compound & system & method & remark & net s spin on the atom (in its PAW sphere) [electrons] & net p spin on the atom (in its PAW sphere) [electrons] & net d spin on the atom (in its PAW sphere) [electrons] \\
\hline
amorphous InGaZnO$_4$ with a low mass density of 5.24 g cm⁻³ & In atom (neighbours O at 2.06, 2.13, 2.17, 2.18, 2.28 and 2.42 Å; nearest metal In at 3.28 Å; 4.45 Å from the defect) at an O vacancy (charge +1; the missing O was bonded to 2 In and 2 Zn; nearest metals In at 1.8 Å, In at 2.1 Å, Zn at 2.2 Å, Zn at 2.3 Å and Ga at 3.4 Å) & LAK on r2SCAN geometries & a learned potential made the glass; this form is never the stable one in HSE06 & 0.002 & 0.002 & 0.001 \\